Computed values

[r²SCAN] Hf3TiPt4 [Im-3m] (remark: the magnetic order is undecided): maximum local moment m_max = 0.54 μB, saturation magnetic polarisation Js = 0.00 T, magnitude of the spin polarization at the Fermi level = 0.00 %, min(E_non-FM) − EFM = -1 meV per magnetic atom